Computed values

We ran r2SCAN molecular dynamics on the recoil ejection of TiH from the surface of H-modified TiN(100) (5.6 H nm⁻² added to the bare surface) (collective outward surface-normal recoil of 9.044 eV on TiH with its co-shared ligands, 4 Ti-N and 3 H-Ti substrate bonds, Ti 2.37 Å below the highest atom, 0.71 nm² cell, 0 K, one trajectory) and found that its backward pull on the TiH unit 8.8 fs into the trajectory is 2.84 eV/Å, its backward pull on the TiH unit 19.3 fs into the trajectory is 2.02 eV/Å, its backward pull on the TiH unit 29.8 fs into the trajectory is 4.13 eV/Å, its backward pull on the TiH unit 41.78 fs into the trajectory is 2.48 eV/Å, its backward pull on the TiH unit 57.89 fs into the trajectory is 2.72 eV/Å and its backward pull on the TiH unit 77.25 fs into the trajectory is 1.14 eV/Å.